crystal; space group; system; experiment; method; remark; result
Al2AsGaP2; P1; neutral Ga-on-Al antisite defect (site 2 of 4), 24 atoms per supercell; -; HSE06@PBE; -; theoretical gap between the highest occupied and lowest unoccupied levels 2.229 eV
ordered Mg0.8Zn0.2O; C2/m; -; -; PBE; -; me* 0.32 m_e
BrPPt2; R3m; free-standing 2D crystal, 1L; -; PBE+D3(BJ); -; "average nearest-neighbour interatomic distance 2.459 Å; out-of-plane distance between the outermost atoms 3.603 Å; length of lattice vector a 3.795 Å"
SnPtSe4; C2/c; -; -; PBE+D3(BJ); doubtful; mean density of states in a window of roughly ±0.4 eV centred on EF 0.123 states/eV per atom
C4PbSi3; P3m1; -; -; PBE0; -; "theoretical maximum bandgap in the neighbourhood of the Fermi energy 2.006 eV; theoretical gap between the highest occupied and lowest unoccupied levels 2.006 eV"
(010)-oriented CoFe2 surface; Fmmm; 4.0 Å slab; -; PBEsol; -; "mean density of states in a window of roughly ±0.2 eV centred on EF 0.879 states/eV per atom; electron spin polarization in an energy window around EF -53.51 %; maximum site-projected spin moment 2.642 μB"
CdI2-type magnesium diiodide; -; free-standing 2D crystal, 2-layer slab; -; LDA+SOC; -; electron affinity χ 3.11 eV
LiBiCl4; C2/m; sheet, 1 layer; -; r²SCAN+D3(BJ); -; theoretical smallest direct gap 3.590 eV
α-quartz SiO2; P3121; (0001) surface, 9.2 Å film; SiO2 (amorphous): electron affinity = 0.9 eV (300 K, approximate); PBEsol; -; electron affinity χ 4.78 eV
Li2O2Pd; Immm; -; -; HSE06@PBE; -; theoretical bandgap 2.98 eV
Cd5S3SeTe; R3m; -; -; PET-OMat-S (machine-learned potential); -; "Voigt–Reuss–Hill shear modulus 15.60 GPa; Hill-averaged Young's modulus 42.09 GPa; elastic constant C11 70.39 GPa; elastic constant C12 34.41 GPa; elastic constant C13 31.94 GPa; elastic constant C33 79.79 GPa"
ordered Si0.3Ge0.7; R3m; neutral Si interstitial, in the silicon-rich limit, using a cell of 40 atoms; -; PBEsol; doubtful; defect formation energy 3.07 eV
In2B; Pnnm; (001) surface, 9.5 Å film; -; PBE; -; vacuum work function 4.12 eV
MgLiSn; F-43m; (110) surface, 6.7 Å film; -; LDA; -; mean density of states in a window of roughly ±0.2 eV centred on EF 0.635 states/eV per atom
(100)-oriented ferroelectric orthorhombic zirconium(IV) oxide surface; -; 10.6 Å slab; -; PBE; -; IP 7.08 eV
AsGaInN; -; film, in (11-20) orientation,, about 7 Å thick, orientation given in the ordered crystal's axes, with antimony in place of the outermost arsenic; -; r²SCAN; -; IP 4.54 eV
(100)-oriented AgIn surface; C2/m; 9.6 Å slab; -; r²SCAN; -; "average nearest-neighbour interatomic distance 2.898 Å; slab thickness between the outermost nuclei 7.739 Å; min. internuclear distance 2.847 Å"
3C-carborundum; -; -; a = 4.348 Å (β (sphalerite), 298 K); PBE; -; length of lattice vector a 4.378 Å
Al2PSb; P-4m2; neutral Cu interstitial, 32-atom cell, from the pure elements; -; PBE; -; defect formation energy 1.50 eV
PtAu; P4/mmm; -; -; r²SCAN; doubtful; mean density of states in a window of roughly ±0.4 eV centred on EF 0.722 states/eV per atom
(010)-oriented As3Ga3InSb surface; Cm; 6.2 Å slab; -; PBEsol; -; theoretical bandgap 0.16 eV
trilead tetraoxide; P42/mbc; neutral Pb vacancy (3-fold site), in the oxygen-rich limit, using a cell of 28 atoms; -; PBE; doubtful: it includes the strain energy of another functional's geometry; defect formation energy 2.13 eV
(010)-oriented SSb2SeTe surface; P21/m; 8.1 Å slab; -; PBEsol; -; surface energy 0.29 J m-2
Au3Fe3Ni2; P2/m; -; -; LDA; doubtful: the cell and its end members may not have kept one structure; mixing energy relative to Fe3Ni5 and Fe3Au5 in the P2/m structure 12.62 meV per atom
Ge2SeTe; Cm; under -1% of biaxial strain in the (010) plane ({11-20} on the underlying hexagonal axes); -; PBEsol; -; "length of lattice vector a 7.115 Å; b 4.057 Å; unit-cell edge length c 6.908 Å"
gallium monosulfide; P63mc; free-standing 2D crystal, 2-layer slab; -; LDA; doubtful; hole conductivity effective mass (directional harmonic mean) 4.334 m_e
S4VW; -; free-standing 2D crystal; -; HSEsol; doubtful: this k-mesh is coarse for a metal; vacuum work function 6.17 eV
ordered InSe0.75S0.25; P3m1; substitutional Si impurity at the In site (site 4 of 4), site fraction 1/16; -; optB88-vdW; doubtful: the moment doesn't fit the electron count, so bands are partly filled on this k-mesh; "net μ_spin per cell 0.773 μB; maximum site-projected spin moment 0.089 μB"
Ga2AlAsSb2; Imm2; (100) surface, 8.5 Å film; -; HSE06; -; theoretical bandgap 1.22 eV
titanium(IV) oxide; -; film, in (101) orientation,, with a thickness of about 10 Å; -; PBEsol; -; electron affinity χ 4.65 eV
Mg5O7Zn2; C2/m; -; -; PBE+D4; -; "theoretical maximum bandgap in the neighbourhood of the Fermi energy 2.901 eV; theoretical gap between the highest occupied and lowest unoccupied levels 2.901 eV"
ordered AlAs0.25Sb0.75; P-43m; -; -; PBEsol; -; "calculated density 4.138 g/cm^3; average nearest-neighbour interatomic distance 2.563 Å; length of lattice vector a 6.036 Å; average distance from Al to its 4 nearest neighbors 2.615 Å"